Calculations on C49-TiSi2(021), Si-terminated, with one Si at 0.3 Å depth replaced by Ti (axes a < c < b) with rev-vdW-DF2 (remark: this method missed its lab check on pure metals; the real surface would probably be partly covered by its own adatoms) yield an E_f(Ti_Si) with respect to solid Ti and Si of 0.73 eV and a segregation energy relative to the equivalent site 5.1 Å below the surface (negative if this site is favored) of -0.49 eV. With RPBE on rescaled rev-vdW-DF2 geometries, we obtain for Cu in place of one Ti atom 0.4 Å below the Si/Ti-terminated TiSi(210) surface (axes b < c < a) (remark: the same calculation in rev-vdW-DF2 missed its lab check on pure metals) an E_f(Cu_Ti) with respect to solid Cu and Ti of 1.31 eV and a segregation energy relative to the equivalent site 5.1 Å below the surface (negative if this site is favored) of -1.44 eV.